{"compound": "WSe₂(0001) on Y₂SiO₅(20-1)", "method": "r2SCAN+rVV10", "work of separation [J/m²]": 0.37, "shortest distance across [Å]": 2.74, "interface dipole [eV]": -0.18}
{"compound": "Ni₃N(0001) on MoC(10-11)", "method": "r2SCAN+rVV10", "work of separation [J/m²]": 4.41, "shortest distance across [Å]": 2.00, "contact potential [eV]": 1.47}